{"compound": "Ho6Ni2Ga", "space_group": "Immm", "method": "r2SCAN meta-GGA", "energy of the cheapest swap of two unlike atoms [eV]": 0.39}
{"compound": "SrSi2", "space_group": "Pnma", "system": "elements: metals", "method": "r2SCAN+rVV10", "remark": "another defect is cheaper", "energy of the cheapest swap of two unlike atoms [eV]": 2.82}
{"compound": "HoCu2Si2", "space_group": "I4/mmm", "method": "r2SCAN meta-GGA", "energy of the cheapest swap of two unlike atoms [eV]": 1.56}
{"compound": "LiBeSb", "space_group": "P6_3mc", "method": "r2SCAN+rVV10", "remark": "another defect is cheaper", "energy of the cheapest swap of two unlike atoms [eV]": 1.69}
{"compound": "Mn5Ni8Sn3", "space_group": "Pm-3m", "system": "elements: metals", "method": "r2SCAN meta-GGA", "energy of the cheapest swap of two unlike atoms [eV]": -0.32}
{"compound": "tusionite (MnSn(BO3)2)", "method": "r2SCAN+U", "energy of the cheapest swap of two unlike atoms [eV]": 1.84}
{"compound": "PrRhBr", "space_group": "P-3m1", "method": "r2SCAN+rVV10", "remark": "another defect is cheaper", "energy of the cheapest swap of two unlike atoms [eV]": 6.19}
{"compound": "CaGaP", "space_group": "P4/nmm", "system": "elements: metals", "method": "r2SCAN meta-GGA", "energy of the cheapest swap of two unlike atoms [eV]": 0.87}